## In5AlSb6 in R3
PBEsol results
lowest zone-center optical phonon frequency (negative if imaginary): 29.86 cm⁻¹

## half-Heusler HfIrAs in F-43m
PBEsol results
Hill-averaged shear modulus G_H: 63.54 GPa
Young's modulus (Voigt–Reuss–Hill average): 170.3 GPa
elastic modulus C11: 246.1 GPa
elastic modulus C12: 143.9 GPa
elastic modulus C44: 73.50 GPa
Hill-averaged Poisson ratio: 0.340

## trigonal Se in P3121, +4.5% biaxial strain in the (0001) plane, other dimensions held
PET-OMat-S+D3(BJ) (machine-learned potential) results
E(ε) − E(0): 11.71 meV atom⁻¹
avg. in-plane stress (+ = tension): 1.395 GPa

## Cd6SeTe5 in P-4m2, in the Hg6SeTe5 lattice
HSE06 results
calculated bandgap energy: 1.5 eV